Ta<sub>3.75</sub>Cr<sub>1.25</sub>Si<sub>3</sub> [No. 140], random solid solution / r2SCAN / mean sizes of spin moments in atomic spheres (Cr): 2.16 μB
CaSc<sub>1.25</sub>V<sub>0.75</sub>O<sub>4</sub> [No. 14], random solid solution / r²SCAN+U / mean sizes of spin moments in atomic spheres (V): 1.50 μB
Pd<sub>0.375</sub>Cd<sub>0.625</sub>Se [No. 186], random solid solution / r²SCAN+rVV10 (remark: The cell didn't keep the structure that is given, since its atoms moved up to 1.2 Å from their sites, the atoms of one kind of site moved 0.47 Å together and it was strained by 12%, so its values are those of a distorted form) / mean sizes of spin moments in atomic spheres (Pd): 0.07 μB
Fe0.75Co0.25Si [P213], random alloy / r2SCAN / mean sizes of spin moments in atomic spheres (Fe): 1.07 μB / mean sizes of spin moments in atomic spheres (Co): 0.41 μB
YV<sub>0.875</sub>Ti<sub>0.125</sub>O<sub>3</sub> [No. 62], random solid solution / r²SCAN+U / mean sizes of spin moments in atomic spheres (V): 1.60 μB / mean sizes of spin moments in atomic spheres (Ti): 0.09 μB
SrRu<sub>0.25</sub>Ti<sub>0.75</sub>O<sub>3</sub> [No. 221], random solid solution / r2SCAN / mean sizes of spin moments in atomic spheres (Ru): 1.09 μB
Fe0.733Co0.267Ti2S4 [C2/m], random alloy / r2SCAN (remark: One of its two starts of the spins gave no result, and may have been far lower, so its energies are only upper limits) / mean sizes of spin moments in atomic spheres (Fe): 3.04 μB / mean sizes of spin moments in atomic spheres (Co): 1.88 μB / mean sizes of spin moments in atomic spheres (Ti): 0.40 μB
Mn<sub>2.5</sub>Ti<sub>2.5</sub>Ge<sub>3</sub> [No. 193], random solid solution / r2SCAN / mean sizes of spin moments in atomic spheres (Mn): 3.45 μB / mean sizes of spin moments in atomic spheres (Ti): 0.21 μB / mean sizes of spin moments in atomic spheres (Ge): 0.07 μB
Al<sub>3</sub>FeC<sub>3</sub> [No. 166], random solid solution / r2SCAN / mean sizes of spin moments in atomic spheres (Fe): 2.85 μB
LuRh<sub>0.25</sub>V<sub>0.75</sub>O<sub>3</sub> [No. 62], random solid solution / r²SCAN+U / mean sizes of spin moments in atomic spheres (V): 1.50 μB / mean sizes of spin moments in atomic spheres (Rh): 0.07 μB
Sr<sub>2</sub>V<sub>0.25</sub>Ir<sub>0.75</sub>O<sub>4</sub> [No. 139], random solid solution / r²SCAN+U / mean sizes of spin moments in atomic spheres (Ir): 0.30 μB / mean sizes of spin moments in atomic spheres (V): 0.29 μB
Rh<sub>1.5</sub>Fe<sub>0.5</sub>MnAl [No. 225], random solid solution / r2SCAN / mean sizes of spin moments in atomic spheres (Fe): 2.37 μB / mean sizes of spin moments in atomic spheres (Rh): 0.14 μB / mean sizes of spin moments in atomic spheres (Mn): 3.71 μB
Co2Fe0.25Hf0.75Al [Fm-3m], random alloy / r2SCAN / mean sizes of spin moments in atomic spheres (Co): 0.93 μB / mean sizes of spin moments in atomic spheres (Hf): 0.17 μB / mean sizes of spin moments in atomic spheres (Fe): 2.98 μB
Ca<sub>0.75</sub>Gd<sub>0.25</sub>TiO<sub>3</sub> [No. 62], random solid solution / r²SCAN+U / mean sizes of spin moments in atomic spheres (Gd): 6.85 μB / mean sizes of spin moments in atomic spheres (Ti): 0.19 μB
Co<sub>0.375</sub>Ni<sub>0.625</sub>O [No. 225], random solid solution / r²SCAN+U / mean sizes of spin moments in atomic spheres (Ni): 1.66 μB / mean sizes of spin moments in atomic spheres (Co): 2.58 μB
Fe<sub>0.75</sub>Bi<sub>1.25</sub>S<sub>3</sub> [No. 62], random solid solution / r²SCAN+rVV10 (remark: The cell didn't keep the structure that is given, since its atoms moved up to 1.2 Å from their sites and it was strained by 20%, so its values are those of a distorted form) / mean sizes of spin moments in atomic spheres (Fe): 3.54 μB / mean sizes of spin moments in atomic spheres (S): 0.08 μB
Pd<sub>0.746</sub>Ir<sub>0.254</sub> [No. 225], random solid solution / r2SCAN / mean sizes of spin moments in atomic spheres (Pd): 0.10 μB / mean sizes of spin moments in atomic spheres (Ir): 0.21 μB
Ba5V2.5Cr2.5O14 [P-3m1], random alloy / r²SCAN+U (remark: The cell didn't keep the structure that is given, since the atoms of one kind of site moved 0.15 Å together, so its values are those of a distorted form) / mean sizes of spin moments in atomic spheres (Cr): 1.96 μB / mean sizes of spin moments in atomic spheres (V): 0.89 μB
Mn<sub>0.25</sub>Hg<sub>0.75</sub>Se [No. 216], random solid solution / r²SCAN+rVV10 / mean sizes of spin moments in atomic spheres (Mn): 4.25 μB
LaSc<sub>0.125</sub>Ti<sub>0.875</sub>O<sub>3</sub> [No. 62], random solid solution / r²SCAN+U / mean sizes of spin moments in atomic spheres (Ti): 0.65 μB
Ca<sub>0.625</sub>Y<sub>0.375</sub>TiO<sub>3</sub> [No. 62], random solid solution / r²SCAN+U / mean sizes of spin moments in atomic spheres (Ti): 0.27 μB
Ta<sub>1.25</sub>Cr<sub>3.75</sub>Si<sub>3</sub> [No. 140], random solid solution / r2SCAN / mean sizes of spin moments in atomic spheres (Cr): 1.87 μB / mean sizes of spin moments in atomic spheres (Ta): 0.10 μB
Pt<sub>0.746</sub>Pd<sub>0.254</sub> [No. 225], random solid solution / r2SCAN / mean sizes of spin moments in atomic spheres (Pt): 0.29 μB / mean sizes of spin moments in atomic spheres (Pd): 0.25 μB
Y3.75Zr1.25Ge3 [P63/mcm], random alloy / r2SCAN / mean sizes of spin moments in atomic spheres (Zr): 0.18 μB
W<sub>0.143</sub>Sn<sub>0.857</sub>S<sub>2</sub> [No. 164], random solid solution / r²SCAN+rVV10 / mean sizes of spin moments in atomic spheres (W): 0.34 μB
Ni0.5Cu0.5WO4 [P2/c], random alloy / r²SCAN+U / mean sizes of spin moments in atomic spheres (Cu): 0.70 μB / mean sizes of spin moments in atomic spheres (Ni): 1.70 μB
Re<sub>0.25</sub>Co<sub>0.75</sub> [No. 194], random solid solution / r2SCAN / mean sizes of spin moments in atomic spheres (Re): 0.06 μB / mean sizes of spin moments in atomic spheres (Co): 1.64 μB
GdSc<sub>0.875</sub>Ti<sub>0.125</sub>O<sub>3</sub> [No. 62], random solid solution / r²SCAN+U / mean sizes of spin moments in atomic spheres (Gd): 6.85 μB / mean sizes of spin moments in atomic spheres (Ti): 0.67 μB
Ni<sub>2</sub>Ge<sub>0.75</sub>Fe<sub>0.25</sub>O<sub>4</sub> [No. 227], random solid solution / r²SCAN+U / mean sizes of spin moments in atomic spheres (Ni): 1.61 μB / mean sizes of spin moments in atomic spheres (Fe): 3.72 μB / mean sizes of spin moments in atomic spheres (O): 0.10 μB
Cr<sub>0.278</sub>V<sub>0.722</sub>Si<sub>2</sub> [No. 180], random solid solution / r2SCAN / mean sizes of spin moments in atomic spheres (Cr): 0.43 μB / mean sizes of spin moments in atomic spheres (V): 0.14 μB
Ba<sub>2</sub>Ir<sub>0.467</sub>Sn<sub>0.533</sub>O<sub>4</sub> [No. 139], random solid solution / r2SCAN / mean sizes of spin moments in atomic spheres (Ir): 0.46 μB
Co<sub>0.5</sub>Mn<sub>0.5</sub>Pt<sub>3</sub> [No. 221], random solid solution / r2SCAN / mean sizes of spin moments in atomic spheres (Co): 2.32 μB / mean sizes of spin moments in atomic spheres (Mn): 4.08 μB / mean sizes of spin moments in atomic spheres (Pt): 0.27 μB